Crystal  Space group  Functional  Remark  Formation energy referenced to the P-43m phases of Sn₃C₅ and Sn₃Ge₅ [meV atom⁻¹]
Sn₃Ge₂C₃  Cmm2, no. 35  PBEsol  doubtful: the cell and its end members may not have kept one structure  -23.89